{"formula": "ZnHgSSe (11-20)", "sg": "P3m1", "case": "8.1 Å film", "xc": "MACE-MPA-0 (machine-learned potential)", "specific surface energy [J/m2]": 0.14}
{"formula": "Pb4Te3S", "sg": "Pm-3m", "xc": "PET-OMAD-S (machine-learned potential)", "bulk elastic modulus [GPa]": 45}
{"formula": "GeSi3 (11-20)", "sg": "R3m", "case": "11.6 Å film, hydrogen-capped", "xc": "PBE", "calculated minimum direct band gap [eV]": 1.067}
{"formula": "ZnInAlO4", "sg": "Imma", "xc": "PBEsol", "effective mass of electrons [m₀]": 0.26}
{"formula": "In2CuPS2 (100)", "sg": "I-4m2", "case": "8.0 Å film", "xc": "revPBE", "ionisation energy [eV]": 4.75}
{"formula": "Sc2O2S", "sg": "P6_3/mmc", "case": "Ti substituting for Sc, 1 in 12", "xc": "PBEsol", "remark": "doubtful: the moment doesn't fit the electron count, so bands are partly filled on this k-mesh", "cell spin magnetic moment [Bohr magnetons]": 0.874, "maximum local spin moment [Bohr magnetons]": 0.641}
{"formula": "Au3NbSe4", "sg": "P-43m", "xc": "PBE", "formation energy per atom [eV per atom]": -0.36}
{"formula": "Mo4SSe7", "sg": "Cm", "xc": "PBEsol", "calculated VBM–CBM gap [eV]": 0.84}
{"formula": "periclase (MgO)", "case": "(001) face, 10.6 Å film", "xc": "MACE-MPA-0 (machine-learned potential)", "specific surface energy [J/m2]": 0.71, "experimental value": "surface energy 1.2 J/m² ((001) face, extrapolated to 0 K, cleavage or contact angle)"}
{"formula": "AlP", "sg": "Imm2", "case": "neutral Cu at an interstitial site, under +0.8% of biaxial strain in the (110) plane, 32-atom cell, Al-rich", "xc": "PBE+D3", "remark": "doubtful: it includes the strain energy of another functional's geometry", "defect formation energy [eV]": 2.17}
{"formula": "Al3GaN4", "sg": "P-43m", "case": "neutral N vacancy, 32-atom cell", "xc": "PBEsol", "average outward relaxation of the first-neighbor shell around the defect [Å]": -0.021, "max. displacement of host atoms [Å]": 0.062}
{"formula": "GaInP2 (11-20)", "sg": "P3m1", "case": "4.0 Å film", "xc": "LAK", "remark": "doubtful: it includes the strain energy of another functional's geometry", "specific surface energy [J/m2]": 0.55}
{"formula": "Ba3TiMoO8", "sg": "R3m", "case": "neutral Ba vacancy (6-fold site), 26-atom cell, from the pure elements", "xc": "PBE", "remark": "doubtful: it includes the strain energy of another functional's geometry", "defect formation energy [eV]": 9.45}
{"formula": "Nb2AlC MAX phase", "sg": "P63/mmc", "case": "(10-10) surface, 10.8 Å film", "xc": "r2SCAN", "work function Φ [eV]": 4.06}
{"formula": "PtZrGe", "sg": "F-43m", "case": "Co substituting for Pt, 1 in 8", "xc": "PBEsol", "calculated largest eigenvalue gap in the neighborhood of the Fermi level [eV]": 1.126, "calculated HOMO-LUMO energy gap ΔE_HL [eV]": 0.000}
{"formula": "Nb3Ta", "sg": "Fm-3m", "xc": "r2SCAN", "density of states within about 0.2 eV of the Fermi energy [states/eV per atom]": 1.417, "avg. Fermi velocity v_F [10⁵ m/s]": 5.494}